Calculated properties

crystal & symmetry & system & method & remark & result \\
\hline
GaIn$_2$Sc$_3$N$_6$ & #6 & Zr substituting for Sc (site 3 of 3), 1 out of 12 & BEEF-vdW & doubtful: it includes the strain energy of another functional's geometry & ΔE$_{sub}$ 0.65 eV \\
Rh4CuAl3 & Pmmm & neutral Cu-on-Al antisite (14-fold site), 32-atom cell & r2SCAN & - & electronic DOS in a window of about ±0.4 eV centered on the Fermi energy 0.451 states/eV per atom \\
Pd$_4$Zr$_3$Sb$_4$ & #1 & neutral Sb vacancy (site 3 of 4), 33-atom supercell & MS1 & - & electronic DOS in a window of about ±0.4 eV centered on the Fermi energy 0.397 states/eV per atom \\
NiPt$_3$W & - & film, in (010) orientation,, slab thickness of about 14 Å, indexed in the ordered cell, Pt atoms nearest the surface replaced with Au & TASK & - & workfunction 4.97 eV \\